Calculated properties

formula, space group, theory, result
CrMgAs2O7, "P2_1/c, #14", r²SCAN+U shifted to the HSE06 gap, RI at 589 nm (vibration direction 47° from a) 1.77; index of refraction at 589 nm for light polarized 23° from the c-axis 1.80; nb(589 nm) 1.82
barium zirconium borate, "R-3, #148", r²SCAN, stiffness matrix element C15 -12.4 GPa
Rb4Y3InO8 (rubidium yttrium indium oxide), "R-3m, #166", r²SCAN, me* 0.38 m_0
HoNi10Si2, P4/nmm, r²SCAN, electric field gradient Vzz at Si -3.10 ×10²¹ V/m²; Si quadrupolar asymmetry parameter ηQ 0.53